derived from HSE06 and from an estimate of the branch point (r2SCAN+rVV10) run on rock-salt PbTe (Fm-3m) finished: shifted height of the branch point above the conduction-band bottom = -0.674 eV